Computed values

Cu2YMg (space group Fm-3m) by rev-vdW-DF2 => DOS within ~0.2 eV of EF 0.824 states/eV per atom, mean magnitude of the group velocity on the Fermi surface 4.370 10⁵ m/s
molybdenum digermanide (space group P6222) by r²SCAN => lattice constant a 4.806 angstrom, c-axis lattice parameter 6.765 angstrom, crystal density 8.882 g cm⁻³, average nearest-neighbor distance ⟨dNN⟩ 2.647 angstrom, separation of the closest pair of atoms 2.647 angstrom; vs observed: MoGe2 (β, MoSi2 type, I4/mmm): density = 8.91 g/cm³ (X-ray)
LuYLa2O6 (space group P21/c) by HSE => calculated width of the largest electronic gap close to EF 6.315 eV, calculated HOMO-LUMO energy gap ΔEHL 6.315 eV
Mo4Ta (space group I4/mmm), W atom occupying a Mo lattice site (8-fold site), 1 of 20 replaced by HSE => DOS within ~0.4 eV of EF 0.340 states/eV per atom
InAu4Sb (space group P2/c), neutral antisite In on the Sb sublattice, pure-element reservoirs, 24-atom supercell by PET-OMAD-S (machine-learned potential) => energy of formation -0.5 eV
Sn2Pd4ScMg (space group R-3m) by rev-vdW-DF2 => DOS within ~0.4 eV of EF 0.426 states/eV per atom
ordered W0.5Mo0.5Al (space group P4mm), (110)-oriented surface, film 6.8 angstroms in thickness by HSE03+SOC => work function 4.6 eV
TiZrHfTe3Se3 (space group Cm) by r²SCAN+rVV10 (remark: doubtful: it includes the strain energy of another functional's geometry) => E_mix (ref. HfZrTiTe6 and HfZrTiSe6, both Cm) 1.405 meV atom⁻¹
KCsAs2P (space group Fmmm) by r²SCAN => lattice constant a 8.616 angstrom, length of lattice vector b 9.970 angstrom, c-axis lattice parameter 16.32 angstrom
RuCaBa2O6 (space group Fm-3m), (110)-oriented surface, film 11.7 angstroms in thickness by HISS (remark: not the ground state) => net magnetization 0.2 Bohr magnetons per atom
GaMnLa3S7 (space group P63), P atom occupying a S lattice site (site 1 of 3), 1 of 14 replaced by SevenNet-0 (machine-learned potential) (remark: not the ground state) => substitutional energy 2.1 eV
perovskite barium hafnium sulfide, (001)-oriented surface, film 13.8 angstroms in thickness by r²SCAN => CBM depth below vacuum 4.5 eV
Y3SbO6 (space group R-3) by TM (remark: doubtful) => hole effective mass (harmonic mean over directions) 2.109 m_e
Bi2SrBaLi2 (space group P-3m1), (11-20)-oriented surface, film 4.9 angstroms in thickness by HSE => CBM depth below vacuum 2.4 eV
VAg2BaS4 (space group I222) by HSE => largest on-site spin moment 0.996 μB
Ba3Ge4 (space group Immm), (100)-oriented surface, film 8.5 angstroms in thickness by r²SCAN => average nearest-neighbor distance ⟨dNN⟩ 2.901 angstrom, film thickness measured between the outermost atomic centers 7.076 angstrom, separation of the closest pair of atoms 2.447 angstrom